First-principles data

InGaZnO$_{4}$ in a low-density amorphous state at 4.75 g/cm³, O atom (bonded to 1 In, 2 Ga and 1 Zn; to 1 In and 2 Ga without the defect; 2.88 Å from the defect) at an O vacancy holding one H (charge +1; as H on metal; the missing O was bonded to 1 In and 2 Ga; nearest metals In at 2.0 Å, Ga at 2.7 Å, Ga at 2.9 Å, Zn at 3.2 Å and Zn at 3.3 Å)
functional: LAK on r2SCAN geometries
remark: such values missed their lab check; a learned potential made the glass; includes a lasting rearrangement of the glass
¹⁷O quadrupolar coupling constant C_Q: -3.51 MHz